## Al₅S₈ (space group F-43m), S-site P (3-fold site), 1 out of 32
r²SCAN results
cell length a: 9.995 Å
doped-site bond distance d_avg, averaged over the 3 nearest neighbours: 2.186 Å
relative change in mean atomic volume: 3.318 %

## Cu₃Ag₃Sn₂ (space group Pmm2)
r²SCAN results
cell length a: 4.509 Å
b lattice parameter: 5.876 Å
cell parameter along the c axis: 5.003 Å
crystal density: 9.418 g cm⁻³
mean nearest-neighbor separation: 2.757 Å
average distance d_avg from Cu to the 12 nearest atoms: 2.850 Å

## Hf₃Zr₂CN₄ (space group C2/m), Zr-site Pb, 1 out of 6
r²SCAN results
cell length a: 5.646 Å
b lattice parameter: 3.260 Å
cell parameter along the c axis: 13.54 Å
doped-site bond distance d_avg, averaged over the 6 nearest neighbours: 2.515 Å
relative change in mean atomic volume: 2.846 %

## ordered In₀.₅Ga₀.₅P₀.₅As₀.₅ (space group Pmm2), P-site S (next to 2 Ga and 2 In), 1 out of 8
r²SCAN results
cell length a: 4.102 Å
b lattice parameter: 4.092 Å
cell parameter along the c axis: 11.62 Å
doped-site bond distance d_avg, averaged over the 4 nearest neighbours: 2.567 Å
relative change in mean atomic volume: 0.962 %

## SrSiO3 (space group Pm-3m), La substituting for Sr, 1 in 8
r²SCAN results
cell length a: 3.694 Å
doped-site bond distance d_avg, averaged over the 12 nearest neighbours: 2.594 Å
relative change in mean atomic volume: 2.970 %

## Ba2P7Br (space group P21/m)
r²SCAN results
cell length a: 6.360 Å
b lattice parameter: 6.937 Å
cell parameter along the c axis: 11.98 Å

## Li2BrI (space group I-42d)
HSE06 results
cell length a: 6.133 Å
cell parameter along the c axis: 12.24 Å
crystal density: 3.182 g cm⁻³
mean nearest-neighbor separation: 2.605 Å
minimum atomic pair distance r_min: 2.551 Å

## Zn₃Pd₅ (space group Cmmm)
r²SCAN results
cell length a: 6.812 Å
b lattice parameter: 8.235 Å
cell parameter along the c axis: 4.087 Å
crystal density: 10.55 g cm⁻³
mean nearest-neighbor separation: 2.618 Å
average distance d_avg from Zn to the 12 nearest atoms: 2.752 Å

## TaSe₂ (space group P-6m2), Ta-site Ti (site 2 of 3), 1 out of 16
r²SCAN+D3(BJ) results
cell length a: 3.453 Å
cell parameter along the c axis: 25.69 Å
doped-site bond distance d_avg, averaged over the 6 nearest neighbours: 2.580 Å
relative change in mean atomic volume: 0.262 %

## Nb12CS15 (space group Pm)
r²SCAN results
cell length a: 9.561 Å
b lattice parameter: 6.746 Å
cell parameter along the c axis: 9.684 Å

## Pd₄Au₄Bi, (100)-oriented film, with a thickness of about 9 Å, orientation given in the ordered crystal's own axes
PBEsol results
cell length a: 3.967 Å
b lattice parameter: 8.699 Å
mean nearest-neighbor separation: 2.769 Å
height difference Δz between the highest and lowest atoms: 6.990 Å

## Sb₂S₃ (space group P-1), S-site Br (site 1 of 6), 1 out of 24
r²SCAN+D3(BJ) results
cell length a: 6.247 Å
b lattice parameter: 8.797 Å
cell parameter along the c axis: 10.51 Å
doped-site bond distance d_avg, averaged over the 2 nearest neighbours: 2.996 Å
relative change in mean atomic volume: -0.088 %